DFT results

1. K$_4$HfO$_4$ (P$\bar{1}$, No. 2): r2SCAN ΔE$_f$ -2.27 eV/atom
2. Cs2Au2SnS4 (Fddd): r2SCAN+rVV10 ΔE$_f$ -0.84 eV/atom
3. In$_{26}$RuN$_{27}$ (F$\bar{4}$3m, No. 216): HSE06 ΔE$_f$ 0.13 eV/atom
4. ZrOTe (P4/nmm, No. 129): r2SCAN ΔE$_f$ -2.38 eV/atom
5. NiBeP (Pnma, No. 62): r2SCAN ΔE$_f$ -0.36 eV/atom
6. Zr$_{10}$AlSb$_6$ (P$\bar{3}$1m, No. 162): r2SCAN ΔE$_f$ -0.78 eV/atom
7. TaAl$_2$ (Pnma, No. 62): r2SCAN ΔE$_f$ -0.32 eV/atom
8. TeSe$_2$O$_6$ (P2$_1$/c, No. 14): r2SCAN+rVV10 ΔE$_f$ -0.82 eV/atom
9. Cs$_2$TeO$_2$F$_4$ (C2/m, No. 12): r2SCAN+rVV10 ΔE$_f$ -2.33 eV/atom
10. FeTi$_{15}$S$_{32}$ (C2, No. 5): r2SCAN ΔE$_f$ -1.40 eV/atom
11. K3VO4 (I-42m): r2SCAN ΔE$_f$ -2.30 eV/atom
12. NaCuZrSe3 (Pnma): r2SCAN ΔE$_f$ -1.25 eV/atom
13. SrSmAl3O7 (Cmm2): r2SCAN ΔE$_f$ -3.43 eV/atom
14. ZrNb$_3$Al$_2$C$_2$ (Cm, No. 8): r2SCAN ΔE$_f$ -0.66 eV/atom
15. AcN (P6$_3$mc, No. 186): r2SCAN+rVV10 ΔE$_f$ -1.33 eV/atom
16. HfTa$_2$Te$_6$ (C2/m, No. 12): rev-vdW-DF2 ΔE$_f$ -0.47 eV/atom
17. ZrSi$_{15}$S$_{32}$ (I$\bar{4}$, No. 82): B3LYP ΔE$_f$ -0.74 eV/atom
18. Ti$_2$VN$_2$ (Immm, No. 71): r2SCAN ΔE$_f$ -1.49 eV/atom
19. Cu$_2$CdGeTe$_3$S (Cm, No. 8): HSE06+D3 ΔE$_f$ -0.27 eV/atom
20. SrMg$_{12}$ (I4/mmm, No. 139): r2SCAN ΔE$_f$ -0.03 eV/atom
21. Ca$_7$GaRu$_{16}$O$_{48}$ (P$\bar{3}$1m, No. 162): r2SCAN ΔE$_f$ -1.59 eV/atom
22. low-temperature tetragonal La$_2$CoO$_4$: r2SCAN ΔE$_f$ -2.94 eV/atom
23. AgZr$_7$O$_{16}$ (P1, No. 1): PBE0 ΔE$_f$ -3.03 eV/atom
24. ordered ZnTe$_{0.5}$Se$_{0.5}$ (I$\bar{4}$2d, No. 122): HSE06+D3 ΔE$_f$ -0.67 eV/atom
25. Mg3WO6 (R-3): r2SCAN ΔE$_f$ -2.77 eV/atom
26. Sr$_2$CrZrO$_6$ (I4/m, No. 87): HSE06 ΔE$_f$ -2.91 eV/atom
27. LuAg$_2$ (I4/mmm, No. 139): PBEsol ΔE$_f$ -0.34 eV/atom
28. Cs8Cd7In8WF48 (Cm): r2SCAN ΔE$_f$ -2.75 eV/atom
29. InTe$_7$S$_{16}$ (R$\bar{3}$m, No. 166): HSE06+D3 ΔE$_f$ 0.08 eV/atom
30. Hf$_2$Nb$_2$C$_3$ (C2/m, No. 12): r2SCAN ΔE$_f$ -0.86 eV/atom
31. TiAs (P6$_3$/mmc, No. 194): r2SCAN+rVV10 ΔE$_f$ -1.09 eV/atom
32. YZrMn$_4$Ge$_4$ (P4/mmm, No. 123): r2SCAN ΔE$_f$ -0.48 eV/atom